Computed values

According to ωB97M-V without VV10//ωB97X-D3(BJ), gaseous SiCl2Br2 (name: dibromodichlorosilane) has a dipole moment of 0.14 D and a mean static electronic polarizability of 13.7 Å³. At the ωB97M-V without VV10//ωB97X-D3(BJ) level, gaseous RuOCl4 (name: tetrachlorooxoruthenium) shows a dipole moment of 1.05 D. At the ωB97M-V without VV10//ωB97X-D3(BJ) level, gaseous HfCl2(OMe)2 (name: dichlorodimethoxohafnium) shows a dipole moment of 3.94 D. According to rev-vdW-DF2, gaseous GaBC16H32O, the monomer of Ga2(C8H14BO)2(tBu)4 (C8H14BO has SMILES [O-]B1C2CCCC1CCC2) (from the crystal with space group P1, 1 formula unit per primitive cell) has a dipole moment of 2.18 D. At the PBE0-D3(BJ) level, gaseous Ag(tfac) (tfac: trifluoroacetylacetonato) shows a dipole moment of 4.22 D, a HOMO energy of -6.84 eV, a calculated HOMO-LUMO gap of 4.27 eV, a zero-point energy of 233.7 kJ/mol, a standard entropy at 298 K of 455 J/(mol K) and a harmonic wavenumber of the strongest infrared band of 1683 cm-1. At the rev-vdW-DF2 level, gaseous Ti(C14H16Ge) (C14H16Ge has SMILES [CH3][Ge]([CH3])([C]1=CC=CC=C[CH-]1)[c-]1cccc1) (from the crystal with space group Pnma, 4 formula units per primitive cell) shows a dipole moment of 1.32 D, a mean Ti-C bond length of 2.262 Å and a mean Ti-Ge bond length of 3.084 Å. At the ωB97X-D3(BJ) level, gaseous Cu(SiH3)(vtms) (vtms: vinyltrimethylsilane, SiC5H12) shows a dipole moment of 6.25 D. At the PBE0-D3(BJ) level, gaseous WF4 shows a dipole moment of 0.00 D, a HOMO energy of -7.31 eV, a calculated HOMO-LUMO gap of 3.95 eV, a zero-point energy of 23.1 kJ/mol, a standard entropy at 298 K of 331 J/(mol K) and a harmonic wavenumber of the strongest infrared band of 724 cm-1. At the scalar-relativistic r2SCAN level, a pair of neutral Li and B atoms in vacuum (lowest electronic state found, positive when B carries the partial positive charge) shows a dipole moment (0.25 Å apart) of -1.05 D, a dipole moment (0.3 Å apart) of -1.30 D, a dipole moment (0.35 Å apart) of -1.55 D, a dipole moment (0.4 Å apart) of -1.80 D, a dipole moment (0.45 Å apart) of -2.06 D and a dipole moment (0.5 Å apart) of -2.31 D. At the scalar-relativistic r2SCAN level, a pair of neutral Ne and Os atoms in vacuum (lowest electronic state found, positive when Os carries the partial positive charge) shows a dipole moment (0.6 Å apart) of -1.39 D, a dipole moment (0.7 Å apart) of -1.13 D, a dipole moment (0.8 Å apart) of -1.74 D, a dipole moment (0.9 Å apart) of -3.46 D, a dipole moment (1 Å apart) of -4.31 D and a dipole moment (1.1 Å apart) of -3.82 D. According to ωB97M-V without VV10//ωB97X-D3(BJ), gaseous AlFCl (name: chlorofluoroaluminium) has a dipole moment of 1.87 D. According to ωB97M-V without VV10//ωB97X-D3(BJ), gaseous GaMe(OtBu) (name: (tert-butoxo)(methyl)gallium) has a dipole moment of 0.82 D. According to PBE0-D3(BJ), gaseous ZrCp(OiPr)3 has a dipole moment of 0.77 D, a HOMO energy of -6.86 eV, a calculated HOMO-LUMO gap of 6.60 eV, a zero-point energy of 991.5 kJ/mol, a standard entropy at 298 K of 684 J/(mol K) and a harmonic wavenumber of the strongest infrared band of 1201 cm-1. According to ωB97M-V without VV10//ωB97X-D3(BJ), gaseous GeH3(OiPr) (name: isopropoxygermane) has a dipole moment of 1.14 D. According to ωB97X-D3(BJ), gaseous Pt(MeCp)(CH3)2I has a dipole moment of 5.50 D. At the ωB97M-V without VV10//ωB97X-D3(BJ) level, gaseous RuOF3 (name: trifluorooxoruthenium) shows a dipole moment of 2.42 D. At the ωB97M-V without VV10//ωB97X-D3(BJ) level, gaseous Si(OH)4 (name: tetrahydroxysilane) shows a dipole moment of 0.00 D. According to PBE0-D3(BJ), gaseous Mg(dmp)2 (dmp: 3-dimethylaminopropyl) has a dipole moment of 3.63 D, a HOMO energy of -4.99 eV, a calculated HOMO-LUMO gap of 4.63 eV, a zero-point energy of 876.6 kJ/mol, a standard entropy at 298 K of 533 J/(mol K) and a harmonic wavenumber of the strongest infrared band of 2994 cm-1. At the scalar-relativistic r2SCAN level, an isolated pair of neutral Tl and Pb atoms (lowest electronic state found, positive if the Pb end is positive) shows a dipole moment (0.45 Å apart) of 0.29 D, a dipole moment (0.5 Å apart) of 0.67 D, a dipole moment (0.6 Å apart) of 0.47 D, a dipole moment (0.7 Å apart) of 0.47 D, a dipole moment (0.8 Å apart) of -0.23 D and a dipole moment (0.9 Å apart) of -0.89 D. At the scalar-relativistic r2SCAN level, a pair of neutral Mn and Ba atoms in vacuum (lowest electronic state found, positive when Ba carries the partial positive charge) shows a dipole moment (2.2 Å apart) of 5.47 D, a dipole moment (2.4 Å apart) of 5.33 D and a dipole moment (2.6 Å apart) of 5.56 D. At the ωB97X-D3(BJ) level, gaseous RhH(MeCp)Cl shows a dipole moment of 6.39 D. According to scalar-relativistic r2SCAN, a pair of neutral H and Si atoms in vacuum (lowest electronic state found, positive when Si carries the partial positive charge) has a dipole moment (1.2 Å apart) of -0.86 D. At the ωB97M-V without VV10//ωB97X-D3(BJ) level, gaseous LaO (name: lanthanum monoxide) shows a dipole moment of 3.74 D. At the ωB97X-D3(BJ) level, gaseous Sn(NH2NH)Cl shows a dipole moment of 3.20 D. At the PBE0-D3(BJ) level, gaseous [AlH2(OMe)]2 shows a dipole moment of 0.02 D, a HOMO energy of -7.67 eV, a calculated HOMO-LUMO gap of 7.08 eV, a zero-point energy of 301.7 kJ/mol, a standard entropy at 298 K of 398 J/(mol K) and a harmonic wavenumber of the strongest infrared band of 1904 cm-1. According to ωB97M-V without VV10//ωB97X-D3(BJ), gaseous Ti(vinyl)4 (name: tetravinyltitanium) has a dipole moment of 0.22 D. According to PBE0-D3(BJ), gaseous NbF4(NEt2) has a dipole moment of 4.92 D, a HOMO energy of -7.93 eV, a calculated HOMO-LUMO gap of 5.55 eV, a zero-point energy of 388.7 kJ/mol, a standard entropy at 298 K of 482 J/(mol K) and a harmonic wavenumber of the strongest infrared band of 660 cm-1. At the ωB97M-V without VV10//ωB97X-D3(BJ) level, gaseous CF3NO (name: trifluoronitrosomethane) shows a dipole moment of 0.23 D and a mean static electronic polarizability of 4.30 Å³. According to scalar-relativistic r2SCAN, a pair of neutral Li and V atoms in vacuum (lowest electronic state found, positive when V carries the partial positive charge) has a dipole moment (0.07 Å apart) of 1.17 D, a dipole moment (0.1 Å apart) of 1.19 D, a dipole moment (0.125 Å apart) of 0.87 D, a dipole moment (0.15 Å apart) of 0.74 D, a dipole moment (0.2 Å apart) of 0.57 D and a dipole moment (0.25 Å apart) of 0.49 D. According to scalar-relativistic r2SCAN, an isolated pair of neutral Ag and Au atoms (lowest electronic state found, positive if the Au end is positive) has a dipole moment (0.4 Å apart) of 0.72 D, a dipole moment (0.45 Å apart) of -0.83 D, a dipole moment (0.5 Å apart) of -1.38 D, a dipole moment (0.6 Å apart) of 1.49 D, a dipole moment (0.7 Å apart) of 0.76 D and a dipole moment (0.8 Å apart) of 0.91 D. According to ωB97M-V without VV10//ωB97X-D3(BJ), gaseous TeH (name: tellurium monohydride) has a dipole moment of 0.13 D. According to scalar-relativistic r2SCAN, a pair of neutral Ni and Ga atoms in vacuum (lowest electronic state found, positive when Ga carries the partial positive charge) has a dipole moment (2 Å apart) of 0.01 D.